rev-vdW-DF2 run on BH2F on Mo(321) finished: minimum adsorbate–surface B–Mo distance = 2.35 Å, minimum adsorbate–surface H–Mo distance = 1.87 Å, intramolecular B–H bond length of the adsorbed species = 1.33 Å, intramolecular B–F bond length of the adsorbed species = 1.41 Å